First-principles data

Q: What does r2SCAN on HSE06 geometries give for a Sc_Hf center in monoclinic HfO2 (charge 0, spin 1/2, about C1 symmetry, nucleus: O with 3 Hf at 2.03 to 2.16 Å, 2.77 Å from the atom with the most spin) (remark: a lower, rearranged state exists)?
A: The ¹⁷O quadrupolar coupling constant C_Q is -1.31 MHz and the net spin within the atom's Voronoi cell is 0.068 electrons.